DFT results

## monoclinic hafnium oxide in P2_1/c, no. 14, N–Ta complex (N_O–Ta_Hf), 4-fold Hf-coordinated O site, mean distance 2.20 Å, total magnetic moment 0 μB for q = 0 and 1 μB for q = -1
DD-r2SCAN results
remark: such values missed their lab check
vertical luminescence energy for conduction-band electron capture, initial defect charge 0: 0.25 eV
E_opt (vertical), electron photoionization to the conduction band from charge -1: 2.02 eV

## α-alumina in R-3c, no. 167, Pt dopant on an Al site, M_tot = 1 μ_B at q = -2, M_tot = 0 μ_B at q = -3
DFT-HSE06 results
remark: one charge is never the lowest (negative U); such energies were too low in their lab check
vertical luminescence energy for conduction-band electron capture, initial defect charge -2: 0.43 eV
E_opt (vertical), electron photoionization to the conduction band from charge -3: 3.59 eV
classical (Franck-Condon) emission energy for radiative hole capture at charge -3: 4.53 eV
vertical valence-band-to-defect transition energy, initial charge -2: 7.69 eV